Calculated properties

methylated amorphous SiO2 (a model of SiOCH), with 2.8 Si-CH3 and 1.4 OH per nm², reaction O-H* + NiCp2 → O-Ni(C5H5)* + CpH (NiCp2 = bis(cyclopentadienyl)nickel), 1.45 nm² cell by rev-vdW-DF2//r2SCAN+rVV10 (remark: r2SCAN+rVV10 missed its lab check on barriers; one patch of a glass that a learned potential made; the slab may have a lower form) → activation energy from the adsorbed state 0.88 eV, transition-state level, with the zero of energy at the separated reactants 0.33 eV
(110) face of silicon in which every outermost atom carries one hydrogen atom, reaction Si-H* + Ru(dmbd)(CO)3 → Si-Ru(CO)3(dmbd·H)* (Ru(dmbd)(CO)3 = tricarbonyl(2,3-dimethylbutadiene)ruthenium), in-plane cell area 1.25 nm² by optB88-vdW//r2SCAN+rVV10 (remark: r2SCAN+rVV10 missed its lab check on barriers) → activation energy from the adsorbed state 1.54 eV, transition-state level, with the zero of energy at the separated reactants 0.91 eV
NH-covered TiN(111) with one group on every site that the next nitrogen layer would occupy, reaction N-H* + RuCp2 → N-Ru(C5H5)* + CpH (RuCp2 = bis(cyclopentadienyl)ruthenium), in-plane cell area 0.93 nm² by rev-vdW-DF2//r2SCAN+rVV10 (remark: r2SCAN+rVV10 missed its lab check on barriers) → activation energy from the adsorbed state 3.08 eV, transition-state level, with the zero of energy at the separated reactants 2.54 eV
Ge(100)-(2×1):H with one H per dimer atom, reaction Ge-H* + AsH3 → Ge-AsH2* + H2, in-plane cell area 1.28 nm² by HSE06-D3(BJ)//r2SCAN+rVV10 (remark: r2SCAN+rVV10 missed its lab check on barriers; a lower path may exist) → activation energy from the adsorbed state 1.98 eV, transition-state level, with the zero of energy at the separated reactants 1.62 eV
bare Pt(111) surface, reaction Ru(chd)(CO)3 → Ru(chd)(CO)2* + CO* (Ru(chd)(CO)3 = tricarbonyl(1,3-cyclohexadiene)ruthenium), in-plane cell area 1.07 nm² by RPBE//r2SCAN+rVV10 (remark: r2SCAN+rVV10 missed its lab check on barriers; a higher saddle may lie on the way; an unconfirmed saddle; its electronic state is in doubt; the adsorbed molecule has a nearly broken bond) → activation energy from the adsorbed state 0.12 eV
hydroxylated monoclinic ZrO2(-111), with 4.5 bridging OH per nm², carrying the product of O-H* + Mo(MeCp)(CO)2(NO) → O-Mo(CO)2(NO)* + MeCpH, reaction Mo(CO)2(NO)* + H2 → MoH(CO)2(NO)* + H* (with that H on an atom that held the fragment), in-plane cell area 1.33 nm² by optB88-vdW//r2SCAN+rVV10 (remark: not checked against measurements; the reference surface relaxed to a lower form) → activation energy from the adsorbed state 0.60 eV, transition-state level, with the zero of energy at the separated reactants 0.52 eV, ΔEr for forming the adsorbed products from the non-interacting reactants -0.71 eV
amorphous MoO3 with 4.1 OH per nm² (a model of molybdenum's native oxide), carrying the product of O-H* + Ru(tmm)(CO)3 → O-Ru(CO)3(tmm·H)*, reaction Ru(CO)3(tmm·H)* + H2 → RuH(CO)3(tmm·H)* + H* (with that H on an atom that held the fragment), in-plane cell area 1.46 nm² by HSE06-D3(BJ)//r2SCAN+rVV10 (remark: not checked against measurements; a lower path may exist; its electronic state is in doubt; one patch of a glass that a learned potential made; the path was followed in a higher electronic state) → activation energy from the adsorbed state 1.85 eV, transition-state level, with the zero of energy at the separated reactants 1.63 eV
OH-covered m-HfO₂(1̄11) (terminal hydroxyls: 2.3 nm⁻², bridging hydroxyls: 2.3 nm⁻²), reaction C3H9OSi* + H* → C3H10OSi at a full inhibitor layer of (dimethylamino)trimethylsilane (bound by SiMe3(NMe2) + H* → SiC3H9* + C2H7N; 3.1 per nm²), in-plane cell area 1.31 nm² by r2SCAN+rVV10 (remark: this method missed its lab check on layers' densities and losses; a lower path may exist) → activation barrier 0.96 eV
disordered RuO2 layer on Ru(0001), with 3.8 OH per nm² (a model of ruthenium's native oxide), carrying the product of O-H* + MoF6 → O-MoF5* + HF, reaction MoF5* + H2 → MoHF4* + HF, in-plane cell area 1.57 nm² by RPBE//r2SCAN+rVV10 (remark: not checked against measurements; its electronic state is in doubt; one patch of a glass that a learned potential made; the precursor's own reaction is doubtful) → activation energy from the adsorbed state 0.85 eV, transition-state level, with the zero of energy at the separated reactants 1.00 eV
amorphous WO3 with 4.1 OH per nm² (a model of tungsten's native oxide), carrying the product of O-H* + Mo(MeCp)(CO)2(NO) → O-Mo(CO)2(NO)* + MeCpH, reaction Mo(CO)2(NO)* + H2 → Mo(CO)(NO)(H2)* + CO, in-plane cell area 1.46 nm² by HSE06-D3(BJ)//r2SCAN+rVV10 (remark: not checked against measurements; an approximate top, which may be no true saddle; includes a rearrangement of the surface; one patch of a glass that a learned potential made; the precursor's own reaction is doubtful) → activation energy from the adsorbed state 1.36 eV
bare Ru(0001) surface, reaction C7H18NSi* → CH2* + C6H16NSi* at a full inhibitor layer of (diethylamino)trimethylsilane (bound by SiMe3(NEt2) → SiC7H18N* + ½ H2; 1.9 per nm²), in-plane cell area 1.57 nm² by optB88-vdW//r2SCAN+rVV10 (remark: r2SCAN+rVV10 missed its lab check on layers' densities and losses) → activation barrier 0.35 eV
Si₀.₅Ge₀.₅(100)-(2×1) with the dangling bond of each dimer atom saturated by one H, reaction Si-H* + Hf(NEtMe)4 → Si-Hf(NEtMe)3* + HNEtMe (Hf(NEtMe)4 = tetrakis(ethylmethylamido)hafnium), in-plane cell area 1.22 nm² by HSE06-D3(BJ)//r2SCAN+rVV10 (remark: r2SCAN+rVV10 missed its lab check on barriers; crowded by its periodic images; one random arrangement of the alloy) → activation energy from the adsorbed state 0.58 eV